Calculated properties

We ran r²SCAN+rVV10 on SiMe4 adsorbed on bare Ru(0001) (molecular adsorbate, areal density 0.99 nm⁻²) (remark: this method missed its lab check) and found that its adsorption energy (negative if bound) is -0.62 eV.
We ran DD-RSH-CAM on Coᵢ in Si₂ON₂ (space group No. 36) (remark: a lower state may be missing; less sure for a partly filled d or f shell; a charge may not be stable; the carriers may be the host's own; the host's gap may be too wide; this method missed its lab check) and found that its transition level above valence band (+3/+2) is 0.22 eV, its transition level below conduction band (+3/+2) is 7.89 eV, its transition level above valence band (-2/-3) is 7.73 eV and its transition level below conduction band (-2/-3) is 0.37 eV.
When the ligand transfer F* + SiCl4 → Cl* + SiFCl3, which hands Cl to a top La atom (originally bonded to 9 F; already with 1 Cl in place of as many F) on LaF₃(0001) slab (lateral cell area of 1.33 nm²) is calculated with r²SCAN+rVV10 (remark: this method missed its lab check on barriers; other bonds change too; the barrier may be largely the molecule's release from another site), the activation barrier (from the adsorbed state) is 0.41 eV, the transition-state energy (relative to the separated reactants) is -0.24 eV, the reverse barrier (from the adsorbed products) is 1.02 eV and the overall barrier (largest rise from any state to a later one, desorption included) is 0.65 eV.
When the band of the C-H stretch of CH bonded to two C and Hf (8 modes per cell) at the reacting site after the step O-H* + Hf(MeCp)2Me(OMe) → O-Hf(MeCp)2(OMe)* + CH4 on (101) surface of α-cristobalite SiO₂ with 4.9 Q³ silanols/nm² (lateral cell size 1.6 nm²) is calculated with GGA-PBEsol (remark: such values missed their lab check in r2SCAN+rVV10; the product may have lower forms), the harmonic wavenumber (intensity-weighted mean) is 3135 cm-1.